Calculated properties

## Hg2Zn2OF6 (space group Fd-3m), neutral Zn vacancy, 44-atom cell, from the pure elements
PBEsol+D3 results
remark: doubtful: it includes the strain energy of another functional's geometry
formation energy: 7.43 eV

## RhCu₄Zn₅ (space group P4/mmm)
PBEsol results
formation energy: -0.17 eV/atom

## (100)-oriented PtAu surface (space group Cmmm), d_slab = 9.7 Å
HSE06 results
remark: doubtful
density of states within about 0.2 eV of the Fermi level: 0.415 states/eV per atom

## beta-UCdO₄, neutral vacancy on the O sublattice (3-fold site), supercell of 24 atoms
HSE06 results
calculated gap between filled and empty levels: 1.418 eV
net spin moment of the cell: 2 μB
largest spin moment on one atom: 0.821 μB